r2SCAN+rVV10 predicts that the etch step *AlF + HF(g) → *AlF-F + H (on 1 N) (HF splitting its H-F bond) on AlN(0001) with ¾ ML of F (1 ML = one per top Al) (at a site with one Al that starts bonded to F at 1.67, N at 1.91, N at 1.93 and N at 1.93 Å, 1.00 nm² cell) (remark: the polar slab has an unscreened field; the saddle covers only a later part of the step) has a zero-point energy correction to the barrier relative to the adsorbed reactant of -0.07 eV and a ΔZPE (separated reactants → TS) of 0.00 eV. DFT-r2SCAN gives a Ga atom (bonded to 4 O; 3.87 Å from the defect) at interstitial H (charge +1; as a hydroxyl; nearest metals Ga at 2.3 Å, Ga at 2.5 Å, In at 2.5 Å, Ga at 2.6 Å and Ga at 3.0 Å) in amorphous In-Ga-O with In:Ga = 1:5 (remark: such values missed their lab check; a learned potential made the glass) a C_Q(⁷¹Ga) of 24.7 MHz and an EFG asymmetry parameter η of 0.55.